{"formula": "TiW2Ir9", "sg": "P4/mmm", "xc": "r2SCAN meta-GGA", "electric field gradient (EFG) Vzz at titanium nuclei [×10²¹ V/m²]": 0.47, "titanium electric field gradient (EFG) asymmetry parameter": 0.00, "magnitude of CQ(Ti) [MHz]": 2.79, "max. NQR freq. (Ti) [MHz]": 0.597}
{"formula": "FrEuSiS4", "sg": "P212121", "case": "Mössbauer hyperfine parameters of 151Eu", "xc": "r2SCAN+rVV10", "Eu isomer shift δ (vs. EuF3) [mm/s]": -3.1}
{"formula": "Cs4AgAuAs2", "sg": "C2/m", "xc": "r2SCAN+rVV10 shifted to the HSE06 gap", "computed absorption onset energy minus bandgap [eV]": 0.25, "optical absorption edge at 10 μm⁻¹ (direct transitions only) [eV]": 2.31, "direct absorption coefficient at 589 nm [per μm]": 6.1, "ideal solar cell efficiency for a 0.5 μm thick absorber with direct absorption only [%]": 24.8}
{"formula": "intermetallic RbPt3", "sg": "Pmmn", "xc": "r2SCAN meta-GGA", "CIELAB lightness": 80, "CIE 1976 a* coordinate": -1, "b* coordinate in CIELAB colour space": 1, "chroma C*": 2}
{"formula": "strontium nickel rhodium oxide Sr2NiRhO6", "sg": "I4/m", "xc": "r2SCAN+U", "n(Ni 3d) per atom summed over filled states": 8.1, "centroid of the occupied Ni 3d PDOS (E_VBM = 0) [eV]": -2.90, "n(Rh 4d) per atom summed over filled states": 6.5, "centroid of the occupied Rh 4d PDOS (E_VBM = 0) [eV]": -4.83, "n(O 2p) per atom summed over filled states": 5.0, "centroid of the occupied O 2p PDOS (E_VBM = 0) [eV]": -2.30}
{"formula": "mercury gallium iodide HgGa2I2", "sg": "R-3m", "xc": "r2SCAN+rVV10", "in-plane electron effective mass m*ab [m0]": 0.57, "electron effective mass along [001] [m0]": 0.27}
{"formula": "manganese iron carbide Mn2FeC", "sg": "P21/c", "xc": "r2SCAN meta-GGA", "spontaneous magnetization [T]": 0.57, "spin polarization at the Fermi level [%]": 3}
{"formula": "intermetallic ScZr2TiBi2", "sg": "I4mm", "xc": "r2SCAN meta-GGA", "logarithmic volume derivative of the magnetic moment": 2.11, "bulk modulus of elasticity [GPa]": 70.1}